{"compound": "post-reaction complex of the gas-phase protolysis WH2Cl4 + H2 → WH3Cl3 + HCl", "system": "multiplicity: singlet", "method": "ωB97X-V", "H-Cl internuclear distance for the bond formed in going from reactants to products [Å]": 1.28, "MBO of the H–Cl bond that forms in the reaction": 0.97}
{"compound": "the transition state of the gas-phase protolysis Ta(CH3)3ClF + HF → Ta(CH3)3F2 + HCl", "system": "singlet path", "method": "ωB97X-D3(BJ)", "forming H–Cl bond length [Å]": 1.56, "Mayer bond order of the developing hydrogen–chlorine bond": 0.49}
{"compound": "TS of the silylation NiCl2(g) + SiH2Cl2(g) → Ni(SiHCl2)Cl(g) + HCl(g)", "system": "singlet pathway", "method": "ωB97X-V", "forming H–Cl bond length [Å]": 1.74, "Mayer bond order of the developing hydrogen–chlorine bond": 0.32}
{"compound": "the product complex of the gas-phase protolysis ScCp2Cl + HBr → ScCp2Br + HCl", "system": "singlet", "method": "ωB97X-D3(BJ)", "H-Cl internuclear distance for the bond formed in going from reactants to products [Å]": 1.34, "MBO of the H–Cl bond that forms in the reaction": 0.78}
{"compound": "encounter complex in the gas-phase protolytic reaction of ReCl5 with N2H4 yielding Re(NH2NH)Cl4 and HCl", "system": "triplet state", "method": "ωB97X-V", "H-Cl internuclear distance for the bond formed in going from reactants to products [Å]": 2.58, "MBO of the H–Cl bond that forms in the reaction": 0.00}
{"compound": "gas-phase reaction RhCl3 + H2O2 → Rh(OOH)Cl2 + HCl", "method": "ωB97X-D3(BJ)", "length of the new hydrogen–chlorine bond in the second reaction product [Å]": 1.28, "MBO of the newly formed H–Cl bond in product 2": 0.99}
{"compound": "the transition state of the gas-phase protolysis Ta(OH)Cl4 + H2O → Ta(OH)2Cl3 + HCl", "system": "singlet path", "method": "ωB97X-D3(BJ)", "forming H–Cl bond length [Å]": 1.40, "Mayer bond order of the developing hydrogen–chlorine bond": 0.71}
{"compound": "encounter complex in the gas-phase protolytic reaction of Pt(OH)Cl(CO)2 with H2O yielding Pt(OH)2(CO)2 and HCl", "system": "multiplicity: singlet", "method": "ωB97X-D3(BJ)", "H-Cl internuclear distance for the bond formed in going from reactants to products [Å]": 4.30, "MBO of the H–Cl bond that forms in the reaction": 0.00}
{"compound": "gas-phase silylation reaction CoCl2 + SiHCl3 → Co(SiCl3)Cl + HCl", "method": "ωB97X-D3(BJ)", "length of the new hydrogen–chlorine bond in the second reaction product [Å]": 1.28, "MBO of the newly formed H–Cl bond in product 2": 0.99}
{"compound": "SnCl4 + CH3SH → Sn(CH3S)Cl3 + HCl TS (protolysis, gas phase)", "system": "singlet pathway", "method": "ωB97X-D3(BJ)", "forming H–Cl bond length [Å]": 1.58, "Mayer bond order of the developing hydrogen–chlorine bond": 0.44}
{"compound": "Sn(CH3O)3Cl + CH3OH → Sn(CH3O)4 + HCl TS (protolysis, gas phase)", "system": "singlet pathway", "method": "ωB97X-D3(BJ)", "forming H–Cl bond length [Å]": 1.43, "Mayer bond order of the developing hydrogen–chlorine bond": 0.69}
{"compound": "the transition state of the gas-phase protolysis RuCl4 + HCOOH → Ru(HCOO)Cl3 + HCl", "system": "triplet path", "method": "ωB97X-D3(BJ)", "forming H–Cl bond length [Å]": 1.35, "Mayer bond order of the developing hydrogen–chlorine bond": 0.80}